Computed values

Q: What does r2SCAN give for barium yttrium oxide in Fd-3m?
A: The strongest infrared line is 223 cm-1, the strongest infrared line's intensity is 2314 km/mol, the total infrared intensity is 5640 km/mol and the highest polar longitudinal frequency is 553 cm-1.

Task: estimate the r2SCAN+rVV10 and r2SCAN result for CsCuS4 in P212121.
Answer: strongest infrared line 481 cm-1, strongest infrared line's intensity 73.8 km/mol, total infrared intensity 368 km/mol and highest polar longitudinal frequency 485 cm-1

Q: What does r2SCAN+rVV10 and r2SCAN give for HfP2S6 in Fdd2?
A: The strongest infrared line is 580 cm-1, the strongest infrared line's intensity is 547 km/mol, the total infrared intensity is 3338 km/mol and the highest polar longitudinal frequency is 619 cm-1.

Q: What does r2SCAN give for Sr4Zn3F14 in P-62m?
A: The strongest infrared line is 257 cm-1, the strongest infrared line's intensity is 650 km/mol, the total infrared intensity is 4502 km/mol and the highest polar longitudinal frequency is 499 cm-1.

Q: What does r2SCAN+rVV10 and r2SCAN give for Rb6OBr4 in R-3c?
A: The strongest infrared line is 255 cm-1, the strongest infrared line's intensity is 642 km/mol, the total infrared intensity is 1379 km/mol and the highest polar longitudinal frequency is 291 cm-1.

Q: What does r2SCAN and HSE06 give for MgAuF6 in R-3?
A: The strongest infrared line is 542 cm-1, the strongest infrared line's intensity is 792 km/mol, the total infrared intensity is 2110 km/mol and the highest polar longitudinal frequency is 628 cm-1.

Q: What does r2SCAN give for luzonite-type Ga3AlAs4?
A: The strongest infrared line is 257 cm-1, the strongest infrared line's intensity is 1013 km/mol, the total infrared intensity is 1776 km/mol and the highest polar longitudinal frequency is 370 cm-1.

Task: estimate the r2SCAN result for LiScF4 in I41/a.
Answer: strongest infrared line 385 cm-1, strongest infrared line's intensity 648 km/mol, total infrared intensity 2300 km/mol and highest polar longitudinal frequency 649 cm-1